Calculated properties

1. cubic cesium iodide (110) surface, slab thickness = 6.6 Å: PBE ionization potential 5.02 eV [experimental value: CsI (Pm-3m): ionisation energy = 6.4 eV (photoemission threshold)]
2. ordered Ga0.6Al0.4As (11-20) surface (R3m), slab thickness = 8.1 Å: PBE ionization potential 5.11 eV